ordered Mg0.25Zn0.75F2 (space group Immm, no. 71)
functional: AM05
remark: doubtful: it includes the strain energy of another functional's geometry
formation energy per atom: -2.5 eV per atom

RuCo3 (space group Pm-3m, no. 221)
functional: PBEsol
remark: doubtful: it includes the strain energy of another functional's geometry
formation energy per atom: 0.2 eV per atom

TiReS4 (space group P-6m2, no. 187)
functional: PBE
remark: doubtful: it includes the strain energy of another functional's geometry
formation energy per atom: -0.8 eV per atom

HfSe2 (space group P21/c)
functional: PBE+D3(BJ)
formation energy per atom: -1.2 eV per atom

NbW3Se6Te2 (space group Pm, no. 6)
functional: optB88-vdW
formation energy per atom: -0.5 eV per atom

GeBiSbSe4 (space group I-4m2)
functional: MACE-MPA-0 (machine-learned potential)
formation energy per atom: -0.2 eV per atom

Ge2SiN4 (space group R3m, no. 160)
functional: PBE
formation energy per atom: -0.2 eV per atom

Cs3K3O2Br2 (space group Fmmm, no. 69)
functional: SevenNet-0+D3(BJ) (machine-learned potential)
formation energy per atom: -1.5 eV per atom

wurtzite cadmium selenide (space group P6_3mc, no. 186)
functional: revTPSS
formation energy per atom: -0.5 eV per atom
observed: formation enthalpy -32.6 kcal/mol (300 K)

Mg4PbP2As2 (space group P4/mmm, no. 123)
functional: PBEsol
formation energy per atom: -0.2 eV per atom

K2O6IBr (space group Cm, no. 8)
functional: PBE
remark: doubtful: it includes the strain energy of another functional's geometry
formation energy per atom: -0.7 eV per atom

PbSnSSe (space group P4/mmm)
functional: PET-MAD-S 1.6 (machine-learned potential)
formation energy per atom: -0.5 eV per atom

low cristobalite (silica)
functional: PBEsol
formation energy per atom: -2.9 eV per atom
observed: formation enthalpy -909.5 kJ/mol (α-cristobalite, 298 K)

KSc3VP4 (space group P-43m, no. 215)
functional: PET-OMat-S (machine-learned potential)
formation energy per atom: -0.8 eV per atom

BaLi2SnSe4 (space group P-42c)
functional: PET-OMat-S (machine-learned potential)
formation energy per atom: -1.0 eV per atom

NiZnInSb (space group P3m1, no. 156)
functional: SevenNet-0 (machine-learned potential)
formation energy per atom: -0.2 eV per atom